yttrium on zirconium's site in a stack of monoclinic ZrO₂(010) sandwiched between TiN(001) electrodes with 5.5 more oxygen atoms per nm², 2.9 Å from the electrode's outer plane at interface 1, at a site bonded to 7 O, 9.2×10¹³ per cm² by LAK (remark: one site in one model) → Bader charge transfer from defect to electrode, in electrons gained by the electrode -0.41, QTAIM atomic charge of Y 2.27 e
amorphous multicomponent oxide with In, Ga and Zn cations in a mole ratio of 4:2:3, O atom (bonded to 2 In and 1 Zn; 2.51 Å from the defect) at an O vacancy (charge +2; the missing O was bonded to 2 In and 2 Ga; nearest metals Ga at 2.3 Å, In at 2.3 Å, Ga at 2.6 Å, In at 2.6 Å and In at 3.4 Å) by HSE06 on r2SCAN geometries (remark: such values missed their lab check; a learned potential made the glass) → ¹⁷O quadrupole coupling C_Q (eQV_zz/h) 6.87 MHz